transition-state theory on rev-vdW-DF2//r2SCAN+rVV10 gives the etch step (*O)3Si(NH2) + HCl(g) → (*O)2SiCl(NH2) + *OH (HCl breaking the Si-O back bond) on α-cristobalite SiO₂(101) with 4.9 × 10¹⁴ NH₂ cm⁻² (1.63 nm² cell) (remark: r2SCAN+rVV10 missed its lab check on barriers; a higher saddle may lie on the way; a proton is already shared or passed in the adsorbed state; the surface is metastable, as it has a lower form) a log₁₀[k(25 °C)/s⁻¹] for reaction from the adsorbed complex of -17.6, a log₁₀[k(250 °C)/s⁻¹] for reaction from the adsorbed complex of -4.6 and a log₁₀[k(600 °C)/s⁻¹] for reaction from the adsorbed complex of 2.3.
transition-state theory on r2SCAN+rVV10 gives the etch step (*N)Si(OH)3 + H2O(g) → *NH + Si(OH)4(g) (H2O breaking the last Si-N back bond; once the site has reacted with 2 H2O) on amorphous Si3N4 with 4.3 NH2 and 4.3 NH per nm² (at the Si that starts bonded to O at 1.62, O at 1.64, O at 1.64 and N at 1.75 Å, whose 1.75 Å bond breaks, 1.16 nm² cell) (remark: this method missed its lab check on barriers; its edge-sharing tetrahedra may be unusually reactive; one patch of a glass that a learned potential made; one site of one small amorphous model; the surface is metastable, as it has a lower form) a log₁₀[k(25 °C)/s⁻¹] for reaction from the adsorbed complex of -14.3, a log₁₀[k(250 °C)/s⁻¹] for reaction from the adsorbed complex of -3.0 and a log₁₀[k(600 °C)/s⁻¹] for reaction from the adsorbed complex of 3.1.
transition-state theory on r2SCAN+rVV10 gives the reaction S-H* + SiH3(NiPr2) → S-SiH3* + HNiPr2 (first ligand exchange) on germanium (100)-(2×1) surface passivated with one SH and one H per dimer, SH groups in a line on one side of the dimer row (1.28 nm² cell) (remark: this method missed its lab check on barriers) a lg(k/s⁻¹), adsorbed state → TS, at 100 °C of 8.7, a lg(k/s⁻¹), adsorbed state → TS, at 200 °C of 9.4, a lg(k/s⁻¹), adsorbed state → TS, at 300 °C of 9.9 and a lg(k/s⁻¹), adsorbed state → TS, at 400 °C of 10.2.
transition-state theory on rev-vdW-DF2//r2SCAN+rVV10 gives the reaction NH* → N* + H* (decomposition of an adsorbed fragment; the group's H moves to a surface Ge atom that is bonded to its site) bridging neighbouring atoms of two dimers in one row (Si and Si) on otherwise clean Si0.5Ge0.5(001)-2×1, strained to the lattice of Si (−2.0%) (2.36 nm² cell) (remark: r2SCAN+rVV10 missed its lab check on barriers; one random arrangement of the alloy; the surface rearranged as it relaxed) a log10 of k in 1/s for the activated step at a temperature of 400 °C of -0.5, a log10 of k in 1/s for the activated step at a temperature of 600 °C of 2.6, a log10 of k in 1/s for the activated step at a temperature of 800 °C of 4.6 and a log10 of k in 1/s for the activated step at a temperature of 1000 °C of 6.0.